First-principles data

According to r²SCAN+rVV10, MgGeP₂(001) (space group #122) has a surface formation energy of 1.08 J/m^2.
At the HSE06 level, Pb15NiS32 (space group C2) shows a calculated band gap of 0.80 eV.